When Ag2MgFeF7 (space group Imma) is calculated with r2SCAN+U shifted to the HSE06 gap, the refractive index for 589 nm light polarised parallel to the a-axis is 1.63, the refractive index along the b axis at 589 nm is 1.61 and the refractive index along the c axis at 589 nm is 1.64.